With HSE06 hybrid DFT, we obtain for interstitial P (P_i) in ordered Mg0.25Zn0.75Se (P-43m, cubic) (ordered alloy) (remark: the guest may have taken a host atom's site) a distance from the P atom to its nearest neighbour, Se (charge +3) of 2.27 Å.